- otherwise clean Ge(001)-2×1, reaction SiHCl2* → SiCl2* + H* (decomposition of an adsorbed fragment; the group's H moves to a surface Ge atom that is bonded to its site, and its Si atom bonds to a surface Ge atom that is bonded to its site) at neighbouring atoms of two dimers in one row (Ge-SiHCl2 and Ge-H), 2.56 nm² cell: r2SCAN+rVV10 (remark: the reference surface relaxed to a lower form) transition-state interatomic distance of the H–Ge bond made in the reaction 1.60 Å, transition-state interatomic distance of the Si–Ge bond made in the reaction 2.55 Å, TS bond length of the Si–H bond that is cleaved 2.19 Å, lower bound on ν‡ (imaginary mode, absolute value) 238 cm^-1